| crystal | space group | functional | Re(ε) at 633 nm | Im(ε) at 633 nm |
|---|---|---|---|---|
| ZrFe4Rh | F-43m | r²SCAN | -7.0 | 29 |
| ZnGa₂AlAs₄ | I4̄2m | r²SCAN | 4.9 | 1.2 |